Simulation summary

An In atom occupying a Mg lattice site in eta-MgZn2 (1 in 12) was studied in PET-MAD-S 1.6 (machine-learned potential), where its substitution energy equals 0.7 eV. Within PBEsol, C substituting for N (next to 2 Hf and 4 Zr) in HfZrN2 (P4/mmm) (under +1% of biaxial strain in the (001) plane, 1 in 16) (remark: doubtful) is found to have a substitution energy of 1.5 eV.